Simulation summary

## Si(001)–SiO₂ interface model 2, Si dangling bond (backed by three Si, a model of the Pb1 centre) (charge +1; 1.4 Å into the Si from the interface; nearest its centre are Si at 0.0 Å, Si at 2.3 Å and Si at 2.3 Å) in a stack
PBEsol on HSE06 geometries results
remark: atoms' shifts narrowly missed their lab check; one small model of the interface
initial-state contribution to the defect-induced Si 2p binding-energy shift of an atom 0.0 Å from the defect's center: 1.36 eV
initial-state contribution to the defect-induced Si 2p binding-energy shift ΔEB of an individual atom 2.3 Å from the defect center (algebraically lower of 2 distinct shifts at that distance): 0.55 eV
initial-state Si 2p core-level shift (CLS) in binding energy due to the defect for a single atom at 2.3 Å from its centre (higher in value of 2 inequivalent sites there): 0.66 eV
initial-state contribution to the defect-induced Si 2p binding-energy shift of an atom 2.4 Å from the defect's center: 0.50 eV
average initial-state O 1s BE shift due to the defect for 3 atoms 3.3 Å from its center: 0.42 eV
initial-state contribution to the defect-induced Si 2p binding-energy shift of an atom 3.3 Å from the defect's center: 0.58 eV

## Si(001)/SiO₂/HfO₂ stack, interstitial H (charge +1; 1.3 Å into the amorphous SiO2 from the Si/SiO2 interface at the channel's upper face; nearest its centre are H at 0.0 Å, Si at 1.5 Å and O at 2.5 Å) in a stack
PBEsol on HSE06 geometries results
remark: atoms' shifts narrowly missed their lab check; one small model of the interface
initial-state contribution to the defect-induced Si 2p binding-energy shift of an atom 1.5 Å from the defect's center: 0.22 eV
initial-state contribution to the defect-induced O 1s binding-energy shift ΔEB of an individual atom 2.5 Å from the defect center (algebraically lower of 2 distinct shifts at that distance): 0.19 eV
initial-state O 1s core-level shift (CLS) in binding energy due to the defect for a single atom at 2.5 Å from its centre (higher in value of 2 inequivalent sites there): 0.28 eV
initial-state contribution to the defect-induced O 1s binding-energy shift of an atom 2.6 Å from the defect's center: 0.12 eV
initial-state contribution to the defect-induced O 1s binding-energy shift of an atom 2.9 Å from the defect's center: 0.06 eV
initial-state contribution to the defect-induced O 1s binding-energy shift of an atom 3.0 Å from the defect's center: 0.04 eV

## nitrided SiO2 on the polar faces of 4H-SiC, interstitial H (charge -1; 5.3 Å into the amorphous SiO2 from the interface at the Si face (0001) of 4H-SiC; nearest its centre are H at 0.0 Å, Si at 1.5 Å and O at 2.5 Å) in a stack
PBEsol on HSE06 geometries results
remark: atoms' shifts narrowly missed their lab check; one small model of the interface; atoms move off their sites
initial-state contribution to the defect-induced Si 2p binding-energy shift ΔEB of an individual atom 4.0 Å from the defect center (algebraically lower of 2 distinct shifts at that distance): -1.05 eV
initial-state Si 2p core-level shift (CLS) in binding energy due to the defect for a single atom at 4.0 Å from its centre (higher in value of 2 inequivalent sites there): -0.89 eV
initial-state contribution to the defect-induced O 1s binding-energy shift of an atom 4.0 Å from the defect's center: -0.83 eV